Calculated properties

Formula & System & Functional & Remark & Result \\
\hline
amorphous In-Ga-Zn-O (In:Ga:Zn = 10:1:1) & O atom (bonded to 4 In; 3.42 Å from the defect) at interstitial H (charge -1; as a hydroxyl; nearest metals In at 2.6 Å, In at 2.6 Å, In at 2.7 Å, In at 2.8 Å and In at 3.1 Å) & LAK on r2SCAN geometries & such values missed their lab check; a learned potential made the glass; it may ionize in a larger cell; metals trap two of the electrons, and in HSE06 such forms are almost never as stable as charge +1 & oxygen-17 quadrupolar coupling C_Q -1.89 MHz \\
amorphous In-Ga-Zn-O (In:Ga:Zn = 1:1:4) & O atom (bonded to 1 Ga and 2 Zn; to 1 Ga and 3 Zn without the defect; 2.63 Å from the defect) at interstitial H (charge -1; as a hydroxyl; nearest metals Ga at 2.4 Å, Ga at 2.6 Å, Ga at 2.6 Å, Zn at 2.7 Å and Zn at 2.8 Å) & LAK on r2SCAN geometries & such values missed their lab check; a learned potential made the glass; it may ionize in a larger cell; metals trap two of the electrons, and in HSE06 such forms are almost never as stable as charge +1; includes a lasting rearrangement of the glass & oxygen-17 quadrupolar coupling C_Q 3.59 MHz \\
amorphous In-Ga oxide (In:Ga = 3:1) & O atom (bonded to 3 In at 2.06 to 2.11 Å), defect-free, quenched sample 6 & HSE06 on r2SCAN geometries & such values missed their lab check; a learned potential made the glass & oxygen-17 quadrupolar coupling C_Q 4.92 MHz \\
amorphous In-Zn-O with In:Zn = 2:1 & O atom (bonded to 2 In and 2 Zn at 1.95 to 2.42 Å), quenched structure 3, no defects & DFT-r2SCAN & such values missed their lab check; a learned potential made the glass; the sign means little, as η is near 1 & oxygen-17 quadrupolar coupling C_Q 1.68 MHz; asymmetry parameter of the nuclear quadrupole interaction 0.91 \\